Relaxed structures from a DFT study of interstitial H near the interface of SiO2 on the polar faces of GaN

They can include metastable forms and reference structures, such as a clean host or a free molecule. Learned potentials proposed many of the starting structures, and made any amorphous part.

A periodic cell (Ga79H7N75O73Si33, net moment 1 μB), relaxed in r2SCAN:
267
Lattice="11.4786 0 0 -0.4415 11.4701 0 0.483 -0.349 25.1699" pbc="T T T"
N 2.294 8.839 0.418
N 8.443 7.211 0.507
N 4.582 11.117 0.603
N 9.372 4.187 0.684
N 6.241 4.88 0.732
N 3.212 5.727 0.707
N 0.108 6.479 0.713
N 5.397 8.012 0.679
N 1.875 0.457 0.827
N 1 3.466 0.838
N 10.7 9.565 0.808
N 7.708 10.358 0.828
N 10.303 1.189 0.893
N 7.188 1.927 0.886
N 4.103 2.722 0.961
Ga 4.06 9.348 1.223
Ga 8.004 5.433 1.271
Ga 1.873 7.058 1.27
Ga 10.245 7.739 1.259
Ga 7.182 8.555 1.335
Ga 1.021 10.085 1.313
Ga 6.748 0.119 1.394
Ga 3.704 0.885 1.358
Ga 8.967 2.435 1.436
Ga 2.752 3.991 1.44
Ga 11.112 4.736 1.367
Ga 4.988 6.199 1.371
Ga 0.554 1.7 1.498
Ga 5.872 3.187 1.525
Ga 9.444 10.889 1.491
N 8.051 5.494 3.249
N 1.89 7.043 3.24
N 10.243 7.774 3.236
N 4.082 9.316 3.209
N 6.745 0.121 3.34
N 3.668 0.889 3.324
N 11.138 4.721 3.315
N 4.979 6.253 3.303
N 7.181 8.537 3.273
N 1.014 10.068 3.266
N 0.575 1.675 3.411
N 8.945 2.437 3.38
N 5.861 3.19 3.432
N 2.757 3.975 3.365
N 9.41 10.844 3.406
Ga 0.113 6.521 3.909
Ga 8.499 7.26 3.941
Ga 5.404 8.047 3.925
Ga 2.34 8.813 3.93
Ga 10.735 9.54 3.948
Ga 1.903 0.373 3.969
Ga 10.28 1.168 4.027
Ga 7.184 1.9 4.015
Ga 4.077 2.677 4.007
Ga 0.992 3.471 4.002
Ga 9.367 4.239 3.969
Ga 6.308 4.996 3.986
Ga 3.209 5.768 3.952
Ga 7.628 10.315 3.977
Ga 4.535 11.078 3.962
N 1.891 0.375 5.914
N 7.172 1.911 5.943
N 4.074 2.687 5.949
N 0.993 3.457 5.927
N 9.368 4.24 5.912
N 6.301 4.999 5.925
N 3.226 5.758 5.89
N 0.124 6.517 5.873
N 8.501 7.272 5.895
N 5.423 8.044 5.882
N 2.346 8.822 5.878
N 10.745 9.552 5.894
N 7.632 10.318 5.921
N 4.542 11.085 5.912
N 10.282 1.159 5.965
Ga 8.937 2.447 6.545
Ga 11.145 4.728 6.538
Ga 1.907 7.036 6.512
Ga 10.267 7.786 6.541
Ga 6.749 0.122 6.575
Ga 3.651 0.883 6.564
Ga 0.592 1.665 6.571
Ga 5.855 3.212 6.562
Ga 2.749 3.99 6.559
Ga 8.05 5.505 6.598
Ga 4.981 6.271 6.582
Ga 7.18 8.541 6.577
Ga 4.109 9.304 6.573
Ga 1.017 10.071 6.579
Ga 9.412 10.813 6.55
N 1.935 7.041 8.432
N 6.763 0.128 8.519
N 3.646 0.886 8.506
N 0.606 1.659 8.525
N 8.924 2.448 8.469
N 5.845 3.222 8.504
N 2.722 4 8.495
N 11.142 4.71 8.477
N 4.991 6.27 8.534
N 10.263 7.79 8.49
N 7.194 8.548 8.53
N 4.129 9.303 8.517
N 1.024 10.078 8.544
N 9.438 10.804 8.494
N 8.035 5.501 8.557
Ga 10.267 1.164 9.024
Ga 0.169 6.519 9.004
Ga 7.162 1.935 9.133
Ga 4.052 2.713 9.065
Ga 9.373 4.215 9.14
Ga 1.91 0.378 9.22
Ga 0.981 3.453 9.183
Ga 6.263 4.983 9.244
Ga 3.22 5.767 9.178
Ga 8.506 7.28 9.201
Ga 5.443 8.039 9.245
Ga 2.365 8.793 9.178
Ga 10.757 9.537 9.205
Ga 7.672 10.331 9.164
Ga 4.544 11.091 9.154
N 10.236 1.176 10.905
N 0.231 6.512 10.87
N 3.988 2.75 10.951
N 7.139 1.954 11.077
N 9.363 4.201 11.083
N 3.236 5.753 11.101
N 2.388 8.792 11.09
N 7.741 10.361 11.108
N 4.546 11.136 11.092
N 0.91 3.424 11.205
N 8.523 7.263 11.182
N 5.498 8.039 11.208
N 10.797 9.486 11.241
N 1.926 0.388 11.283
N 6.227 4.945 11.257
Ga 11.117 4.837 11.602
Ga 10.36 7.604 11.643
Ga 6.781 0.146 11.671
Ga 3.761 1.011 11.684
Ga 0.448 1.568 11.678
Ga 8.923 2.407 11.674
Ga 5.727 3.111 11.719
Ga 9.535 10.891 11.681
Ga 2.729 3.995 11.794
Ga 8.022 5.448 11.775
Ga 1.916 7.014 11.775
Ga 4.931 6.29 11.931
Ga 7.253 8.61 11.869
Ga 4.131 9.335 11.878
Ga 1.122 10.001 11.911
O 10.672 6.019 13.078
O 10.927 0.286 13.208
O 4.915 2.085 13.217
H 2.71 3.931 13.322
H 1.712 6.908 13.288
O 6.721 -0.057 13.443
O 8.974 2.034 13.457
O 8.195 5.343 13.582
O 7.443 8.989 13.664
O 1.396 9.744 13.706
O 4.815 6.367 13.778
Si 9.626 5.597 14.244
Si 9.824 0.933 14.264
Si 7.082 10.398 14.381
Si 4.993 2.439 14.807
O 8.488 11.157 14.836
O 6.094 3.651 14.912
Si 2.385 9.482 14.926
O 10.13 4.292 15.039
O 3.185 8.086 14.978
O 3.469 10.69 15.037
Si 3.965 6.678 15.103
O 2.839 5.509 15.345
O 9.649 6.876 15.271
O 3.549 2.93 15.358
O 10.61 1.687 15.476
O 1.003 3.519 15.677
O 6.075 10.231 15.665
O 5.445 1.209 15.751
Si 10.918 3.212 15.933
Si 2.517 4.036 15.916
Si 4.737 11.092 15.967
O 7.446 5.819 16.1
Si 6.824 4.292 16.197
O 1.516 9.477 16.329
Si 8.539 6.987 16.419
O 4.848 6.775 16.516
O 7.941 3.258 16.731
O 8.153 8.554 16.657
O 10.442 9.904 16.824
O 5.687 4.443 17.354
Si 0.431 9.663 17.44
O 10.408 3.344 17.493
O 2.63 4.129 17.515
Si 8.941 9.72 17.469
O 4.297 10.806 17.503
O 8.046 11.035 17.701
Si 5.322 5.953 17.84
O 9.213 6.603 17.875
H 10.905 7.611 18.049
Si 8.878 3.215 18.056
O 0.29 8.049 18.254
O 0.883 10.695 18.582
O 6.659 6.483 18.66
O 8.621 1.863 18.896
Si 2.808 4.873 18.906
O 4.103 5.852 18.904
Si 4.892 -0.132 19.014
Si 7.997 0.383 19.036
O 8.437 4.434 19.044
Si 8.188 6.031 19.038
O 9.374 9.262 18.982
O 6.41 0.381 19.202
O 3.957 1.179 19.223
O 1.506 5.816 19.225
Si 0.999 7.259 19.668
O 2.94 3.685 19.966
O 2.189 8.229 20.049
O 4.044 10.097 20.005
Si 1.183 -0.104 20.082
O 1.622 1.444 20.206
Si 3.124 2.113 20.261
O 8.623 6.666 20.446
Si 9.424 10.139 20.363
O 8.132 11.094 20.356
O 10.684 11.141 20.487
O 11.233 7.121 20.673
Si 2.875 9.448 20.921
O 1.708 10.556 21.081
Si 9.763 7.379 21.339
O 9.519 8.972 21.459
O 3.953 2.156 21.636
O 5.299 0.003 22.353
O 3.208 8.84 22.379
Si 4.818 1.464 22.8
O 9.65 6.76 22.835
O 5.684 8.954 23.4
O 6.05 2.227 23.53
O 4.914 4.461 23.491
O 11.046 4.599 23.511
O 2.321 5.032 23.54
O 1.118 7.632 23.48
O 9.786 2.228 23.591
O 8.356 4.407 23.609
O 6.958 6.562 23.642
O 1.106 1.143 23.686
O 7.773 -0.256 23.775
O 4.257 6.899 23.789
O 8.299 8.637 23.797
Si 2.305 8.667 23.759
O 1.719 10.19 23.828
O 9.895 10.648 23.797
Ga 5.586 10.694 23.803
O 3.675 1.079 23.944
Ga 0.76 5.883 23.942
Si 9.785 3.765 24.033
Ga 6.598 3.991 23.962
Si 8.505 7.054 23.955
Ga 10.845 0.886 24.101
Si 3.768 5.366 24.087
Si 5.716 7.554 24.085
Si 2.313 0.271 24.243
Si 8.431 10.168 24.234
H 7.643 1.544 25.03
H 1.496 3.068 24.985
H 11.124 9.332 24.962
H 4.652 2.396 25.117

A periodic cell (Ga79H7N75O73Si33, charge -1), relaxed in r2SCAN:
267
Lattice="11.4786 0 0 -0.4415 11.4701 0 0.483 -0.349 25.1699" pbc="T T T"
N 2.303 8.849 0.435
N 8.462 7.195 0.501
N 4.596 11.111 0.593
N 9.38 4.181 0.695
N 6.249 4.882 0.744
N 3.22 5.736 0.712
N 0.116 6.481 0.703
N 5.412 8.007 0.679
N 1.89 0.464 0.843
N 1.009 3.471 0.839
N 10.711 9.557 0.823
N 7.72 10.348 0.837
N 10.316 1.188 0.879
N 7.196 1.924 0.891
N 4.107 2.725 0.961
Ga 10.25 7.732 1.241
Ga 4.074 9.347 1.204
Ga 3.72 0.882 1.332
Ga 11.12 4.741 1.346
Ga 8.015 5.432 1.257
Ga 1.875 7.064 1.251
Ga 7.202 8.544 1.307
Ga 1.027 10.093 1.305
Ga 6.76 0.108 1.368
Ga 8.981 2.424 1.414
Ga 2.759 3.998 1.426
Ga 4.996 6.203 1.363
Ga 0.558 1.703 1.478
Ga 5.879 3.184 1.515
Ga 9.455 10.892 1.469
N 8.054 5.494 3.249
N 1.892 7.047 3.239
N 10.245 7.774 3.235
N 4.087 9.317 3.21
N 6.747 0.119 3.334
N 3.675 0.891 3.32
N 11.142 4.724 3.309
N 4.98 6.256 3.306
N 7.185 8.534 3.268
N 1.017 10.071 3.272
N 0.578 1.678 3.405
N 8.947 2.435 3.374
N 5.863 3.19 3.43
N 2.761 3.978 3.361
N 9.414 10.846 3.401
Ga 1.907 0.378 3.95
Ga 9.37 4.237 3.948
Ga 3.209 5.772 3.936
Ga 0.114 6.523 3.891
Ga 8.501 7.26 3.924
Ga 5.409 8.05 3.909
Ga 2.343 8.817 3.917
Ga 10.737 9.541 3.931
Ga 4.539 11.079 3.946
Ga 10.284 1.169 4.008
Ga 7.187 1.898 3.994
Ga 4.078 2.678 3.99
Ga 0.993 3.473 3.983
Ga 6.31 4.997 3.968
Ga 7.632 10.314 3.953
N 1.887 0.379 5.907
N 7.166 1.913 5.933
N 4.069 2.692 5.942
N 0.99 3.459 5.917
N 9.363 4.242 5.902
N 6.296 5 5.917
N 3.22 5.761 5.885
N 0.12 6.52 5.867
N 8.498 7.274 5.89
N 5.417 8.049 5.885
N 2.342 8.827 5.881
N 10.741 9.555 5.888
N 7.629 10.321 5.913
N 4.538 11.088 5.913
N 10.28 1.16 5.958
Ga 3.643 0.89 6.546
Ga 8.932 2.448 6.524
Ga 5.85 3.214 6.545
Ga 2.742 3.993 6.546
Ga 11.141 4.729 6.518
Ga 1.899 7.038 6.494
Ga 10.263 7.79 6.524
Ga 9.408 10.816 6.533
Ga 6.748 0.126 6.556
Ga 0.588 1.669 6.555
Ga 8.045 5.506 6.579
Ga 4.976 6.27 6.561
Ga 7.18 8.545 6.556
Ga 4.103 9.309 6.561
Ga 1.008 10.079 6.565
N 1.922 7.046 8.422
N 6.754 0.134 8.514
N 3.632 0.898 8.498
N 0.599 1.663 8.513
N 8.911 2.447 8.451
N 5.834 3.226 8.493
N 2.708 4.007 8.487
N 11.133 4.71 8.462
N 8.02 5.504 8.544
N 4.978 6.27 8.525
N 10.254 7.795 8.478
N 7.188 8.553 8.521
N 4.115 9.313 8.534
N 1.007 10.088 8.545
N 9.428 10.805 8.483
Ga 10.26 1.168 9.005
Ga 0.151 6.518 8.987
Ga 7.153 1.944 9.123
Ga 4.04 2.724 9.057
Ga 9.363 4.215 9.113
Ga 2.325 8.794 9.142
Ga 4.535 11.128 9.118
Ga 1.898 0.392 9.228
Ga 0.967 3.454 9.179
Ga 6.25 4.982 9.233
Ga 3.203 5.77 9.17
Ga 8.502 7.28 9.185
Ga 5.449 8.027 9.194
Ga 10.739 9.539 9.204
Ga 7.666 10.338 9.155
N 0.218 6.522 10.849
N 10.221 1.181 10.88
N 3.975 2.758 10.939
N 9.345 4.202 11.047
N 7.111 1.957 11.072
N 3.21 5.766 11.092
N 2.362 8.803 11.094
N 7.732 10.366 11.099
N 4.523 11.152 11.097
N 0.889 3.426 11.202
N 8.498 7.266 11.158
N 5.473 8.055 11.204
N 10.782 9.484 11.247
N 1.918 0.405 11.281
N 6.193 4.959 11.251
Ga 4.119 9.344 11.485
Ga 11.095 4.841 11.585
Ga 6.79 0.157 11.692
Ga 3.737 1.048 11.743
Ga 0.418 1.567 11.71
Ga 8.91 2.415 11.655
Ga 5.704 3.117 11.727
Ga 8.004 5.446 11.749
Ga 10.338 7.589 11.665
Ga 9.526 10.906 11.674
Ga 2.707 3.999 11.787
Ga 1.88 7.001 11.784
Ga 7.259 8.615 11.867
Ga 1.086 10.035 11.94
Ga 4.89 6.284 11.956
O 10.611 6.046 13.021
O 10.965 0.344 13.167
O 4.854 2.027 13.198
H 2.734 3.94 13.311
H 1.66 6.948 13.291
O 8.923 1.985 13.413
O 6.183 11.282 13.423
O 8.175 5.269 13.531
O 7.388 8.919 13.655
O 1.455 9.8 13.685
O 4.711 6.513 13.761
Si 9.814 0.926 14.239
Si 9.596 5.563 14.216
Si 7.062 10.335 14.388
O 8.497 11.101 14.683
Si 4.941 2.412 14.808
O 6.021 3.645 14.831
O 10.168 4.229 14.892
O 3.006 8.084 15.037
Si 2.29 9.541 15.038
O 3.507 10.636 15.037
Si 3.87 6.722 15.134
O 9.615 6.814 15.23
O 3.496 2.895 15.343
O 2.827 5.468 15.306
O 10.575 1.675 15.448
O 5.438 1.191 15.727
O 0.984 3.492 15.676
O 6.081 10.221 15.681
Si 10.892 3.203 15.911
Si 2.49 4.02 15.943
O 7.346 5.853 15.961
Si 4.738 11.073 16.007
Si 6.758 4.331 16.115
O 1.379 9.719 16.341
Si 8.492 6.958 16.378
O 4.787 6.825 16.502
O 8.115 8.523 16.52
O 7.895 3.316 16.628
O 10.399 9.794 17.098
O 5.61 4.474 17.256
O 10.33 3.382 17.428
O 2.608 4.135 17.525
O 4.31 10.818 17.537
Si 8.843 9.574 17.555
O 8.065 11.007 17.586
Si 0.439 9.619 17.664
Si 5.286 5.976 17.815
O 9.11 6.493 17.799
Si 8.791 3.222 17.993
O 0.686 8.104 18.253
O 6.615 6.471 18.635
O 0.936 10.851 18.635
O 8.534 1.847 18.753
Si 2.797 4.884 18.93
O 4.082 5.875 18.877
Si 8.097 0.299 18.98
O 8.326 4.395 19.015
Si 8.149 6.014 19.02
Si 4.968 -0.197 19.082
O 8.792 9.035 19.054
O 6.511 0.206 19.256
O 4.101 1.155 19.334
O 1.515 5.789 19.292
Si 1.018 7.299 19.623
H 10.876 9.449 19.567
O 3.068 3.679 19.946
O 4.075 10.013 20.029
Si 1.196 -0.063 20.18
Si 9.67 10.032 20.239
O 8.422 11.152 20.238
O 1.727 1.477 20.303
Si 3.216 2.116 20.299
O 2.243 8.081 20.335
O 8.619 6.567 20.452
O 11.23 7.082 20.63
O 11.195 -0.18 20.773
Si 2.893 9.415 20.975
O 1.786 10.571 21.128
Si 9.771 7.375 21.27
O 9.502 8.945 21.475
O 4.014 2.227 21.705
O 5.386 0.039 22.321
O 3.277 8.964 22.511
Si 4.863 1.466 22.816
O 9.674 6.735 22.807
O 5.755 8.941 23.398
O 4.923 4.447 23.514
O 11.078 4.562 23.541
O 1.137 7.636 23.501
O 6.068 2.219 23.615
O 9.771 2.21 23.621
O 8.373 4.405 23.633
O 2.33 5.03 23.558
O 6.982 6.537 23.65
O 1.138 1.201 23.735
O 7.805 -0.257 23.804
O 4.289 6.893 23.79
O 8.317 8.612 23.837
Si 2.289 8.703 23.778
Ga 5.62 10.68 23.756
O 3.721 0.991 23.948
Ga 0.76 5.892 23.899
Si 8.543 7.029 23.916
O 1.604 10.184 23.897
O 9.938 10.615 23.857
Ga 10.866 0.867 24.035
Si 9.798 3.751 24.037
Ga 6.614 3.997 23.962
Si 3.781 5.37 24.081
Si 5.748 7.541 24.074
Si 2.316 0.266 24.246
Si 8.458 10.148 24.226
H 7.642 1.544 25.034
H 1.5 3.068 24.985
H 11.138 9.333 24.976
H 4.678 2.406 25.116

A periodic cell (Ga79H7N75O73Si33, charge -1), relaxed in r2SCAN:
267
Lattice="11.4786 0 0 -0.4415 11.4701 0 0.483 -0.349 25.1699" pbc="T T T"
N 2.285 8.891 0.445
N 8.44 7.241 0.525
N 4.57 11.161 0.6
N 9.365 4.219 0.709
N 6.232 4.917 0.743
N 3.205 5.774 0.727
N 0.1 6.519 0.724
N 5.395 8.053 0.698
N 1.881 0.512 0.832
N 10.694 9.603 0.831
N 7.701 10.396 0.849
N 10.299 1.224 0.913
N 7.184 1.964 0.897
N 0.996 3.508 0.852
N 4.098 2.756 0.953
Ga 4.057 9.392 1.222
Ga 7.997 5.467 1.277
Ga 1.862 7.102 1.275
Ga 10.239 7.773 1.268
Ga 7.183 8.588 1.338
Ga 1.015 10.138 1.317
Ga 6.737 0.152 1.387
Ga 3.703 0.922 1.362
Ga 8.964 2.468 1.448
Ga 2.752 4.031 1.438
Ga 11.108 4.777 1.371
Ga 4.984 6.24 1.377
Ga 0.551 1.741 1.501
Ga 5.865 3.223 1.524
Ga 9.437 10.925 1.501
N 4.086 9.349 3.224
N 6.747 0.15 3.347
N 3.672 0.921 3.337
N 11.143 4.752 3.329
N 8.056 5.523 3.265
N 4.983 6.285 3.318
N 1.892 7.077 3.257
N 10.247 7.805 3.255
N 7.187 8.566 3.289
N 1.016 10.104 3.281
N 0.579 1.707 3.422
N 8.949 2.466 3.398
N 5.864 3.218 3.438
N 2.763 4.006 3.371
N 9.414 10.874 3.424
Ga 0.116 6.55 3.921
Ga 5.411 8.078 3.932
Ga 2.342 8.847 3.938
Ga 1.906 0.406 3.977
Ga 10.287 1.197 4.038
Ga 7.188 1.928 4.019
Ga 4.081 2.709 4.013
Ga 0.997 3.502 4.008
Ga 9.374 4.267 3.98
Ga 6.314 5.024 3.989
Ga 3.213 5.8 3.957
Ga 8.505 7.288 3.951
Ga 10.74 9.569 3.961
Ga 7.632 10.345 3.983
Ga 4.541 11.109 3.968
N 1.899 0.397 5.928
N 1.007 3.479 5.938
N 9.383 4.26 5.93
N 6.318 5.019 5.932
N 3.238 5.782 5.901
N 0.135 6.538 5.891
N 8.517 7.291 5.912
N 5.437 8.069 5.902
N 2.354 8.848 5.897
N 10.756 9.573 5.914
N 7.646 10.341 5.936
N 4.555 11.109 5.927
N 10.298 1.18 5.982
N 7.186 1.931 5.953
N 4.087 2.712 5.959
Ga 1.915 7.057 6.522
Ga 6.765 0.144 6.585
Ga 3.658 0.908 6.567
Ga 0.606 1.69 6.59
Ga 8.951 2.466 6.561
Ga 5.873 3.234 6.569
Ga 2.761 4.013 6.572
Ga 11.161 4.747 6.556
Ga 8.066 5.523 6.615
Ga 4.999 6.286 6.582
Ga 10.281 7.805 6.563
Ga 7.204 8.562 6.586
Ga 4.119 9.328 6.579
Ga 1.024 10.097 6.599
Ga 9.426 10.836 6.568
N 1.948 7.055 8.447
N 6.785 0.141 8.536
N 3.657 0.904 8.508
N 0.631 1.677 8.544
N 8.945 2.455 8.486
N 5.875 3.236 8.508
N 2.744 4.02 8.508
N 11.169 4.719 8.497
N 5.023 6.276 8.537
N 10.284 7.8 8.516
N 7.233 8.56 8.545
N 4.143 9.322 8.54
N 9.458 10.818 8.514
N 8.061 5.509 8.575
N 1.035 10.098 8.576
Ga 0.184 6.525 9.038
Ga 10.295 1.179 9.051
Ga 4.08 2.729 9.066
Ga 4.561 11.136 9.139
Ga 7.184 1.95 9.155
Ga 1.009 3.465 9.223
Ga 9.402 4.221 9.163
Ga 3.248 5.786 9.188
Ga 8.536 7.277 9.239
Ga 5.484 8.04 9.201
Ga 2.36 8.802 9.17
Ga 10.765 9.546 9.243
Ga 7.699 10.344 9.194
Ga 1.93 0.403 9.265
Ga 6.295 4.987 9.273
N 10.272 1.184 10.926
N 4.033 2.745 10.933
N 0.258 6.518 10.902
N 7.15 1.95 11.099
N 9.406 4.192 11.092
N 3.283 5.786 11.101
N 2.41 8.8 11.117
N 7.775 10.362 11.139
N 4.554 11.155 11.102
N 0.961 3.429 11.248
N 8.543 7.241 11.223
N 5.524 8.07 11.179
N 1.956 0.402 11.322
N 6.265 4.949 11.285
N 10.812 9.481 11.277
Ga 4.171 9.346 11.506
Ga 6.819 0.152 11.717
Ga 8.947 2.409 11.698
Ga 11.16 4.83 11.658
Ga 10.381 7.578 11.723
Ga 9.566 10.91 11.726
Ga 3.783 1.054 11.78
Ga 0.466 1.574 11.765
Ga 5.739 3.11 11.763
Ga 2.797 4.007 11.795
Ga 1.941 6.992 11.819
Ga 8.069 5.416 11.851
Ga 7.288 8.6 11.897
Ga 4.975 6.299 11.968
Ga 1.122 10.022 11.95
O 10.683 5.987 13.109
O 10.965 0.348 13.239
O 4.876 1.996 13.208
H 3.025 3.971 13.286
H 1.746 6.875 13.322
O 8.882 1.923 13.44
O 6.137 11.184 13.421
O 8.311 5.1 13.616
O 5.074 6.699 13.734
O 7.387 8.847 13.694
O 1.411 9.674 13.693
Si 9.763 0.877 14.293
Si 9.722 5.425 14.325
Si 7.034 10.268 14.395
H 1.371 4.598 14.596
O 8.47 11.015 14.678
Si 4.842 2.412 14.831
O 5.976 3.607 14.879
O 3.164 8.01 14.905
Si 2.385 9.415 14.944
O 3.528 10.585 14.902
O 10.339 4.129 15.042
Si 4.146 6.714 15.085
O 3.41 5.323 15.169
O 3.378 2.833 15.304
O 9.671 6.692 15.337
O 10.344 1.549 15.618
O 5.363 1.163 15.73
Si 2.286 4.081 15.656
O 6.079 10.205 15.714
Si 4.697 11.039 15.941
O 7.355 5.804 16.011
O 1.009 2.932 16.084
Si 10.914 3.006 16.1
Si 6.696 4.302 16.16
O 1.565 9.496 16.324
Si 8.522 6.866 16.448
O 4.934 6.962 16.539
O 8.225 8.461 16.636
O 7.804 3.275 16.726
O 10.528 9.809 16.852
O 2.318 4.617 17.221
O 5.555 4.5 17.295
O 4.176 10.705 17.438
Si 0.514 9.519 17.517
Si 9.045 9.593 17.473
O 10.236 3.286 17.574
O 8.144 10.927 17.657
Si 5.238 6.009 17.83
O 9.067 6.409 17.904
Si 8.7 3.17 18.079
O 0.521 8.094 18.315
O 0.928 10.716 18.549
Si 2.668 4.925 18.721
O 6.555 6.443 18.73
O 8.421 1.78 18.841
O 3.979 5.898 18.833
Si 7.981 0.243 18.958
O 9.388 9.155 19.007
Si 4.408 11.17 18.967
O 6.4 0.095 19.095
O 8.235 4.325 19.137
Si 8.067 5.939 19.093
O 3.993 1.045 19.232
O 1.425 5.747 19.373
O 2.965 3.56 19.546
Si 0.953 7.257 19.641
Si 1.201 -0.151 20.048
O 4.007 9.951 19.983
Si 3.131 2.082 20.129
O 1.64 1.4 20.21
O 2.191 8.044 20.314
Si 9.431 10.08 20.345
O 8.148 11.05 20.316
O 8.548 6.592 20.49
O 10.704 11.068 20.484
O 11.177 7.131 20.68
Si 2.844 9.367 20.955
O 1.708 10.511 21.079
Si 9.717 7.356 21.307
O 3.937 2.249 21.541
O 9.43 8.945 21.484
O 5.291 0.071 22.303
O 3.238 8.948 22.487
Si 4.779 1.536 22.717
O 9.635 6.768 22.846
O 5.712 9.004 23.427
O 6.013 2.275 23.492
O 4.893 4.501 23.516
O 1.094 7.69 23.529
O 9.748 2.254 23.63
O 8.344 4.439 23.642
O 11.048 4.612 23.552
O 2.306 5.085 23.572
O 1.083 1.221 23.727
O 6.951 6.594 23.666
O 7.759 -0.215 23.803
O 4.263 6.945 23.815
Si 2.273 8.736 23.787
O 8.294 8.663 23.846
O 9.883 10.678 23.827
Ga 5.563 10.756 23.753
O 3.648 1.126 23.883
Ga 6.58 4.022 23.95
Ga 0.736 5.936 23.927
O 1.635 10.241 23.876
Si 8.506 7.078 23.956
Ga 10.827 0.917 24.107
Si 9.773 3.795 24.054
Si 3.757 5.42 24.1
Si 5.719 7.599 24.096
Si 2.295 0.328 24.236
Si 8.415 10.2 24.245
H 7.651 1.579 25.04
H 1.486 3.108 24.998
H 11.118 9.368 24.984
H 4.649 2.418 25.106
